{"formula": "Ru(C6H6)(chd) adsorbed on Ru(0001) precovered with 3.8 NH per nm²", "case": "1.59 nm² cell, chd: 1,3-cyclohexadiene", "xc": "rev-vdW-DF2", "nearest-neighbour C_ads–Ru_surf distance [Å]": 2.24, "largest Ru-C bond length inside the adsorbate [Å]": 2.33, "longest C–C bond in the adsorbed species [Å]": 1.54}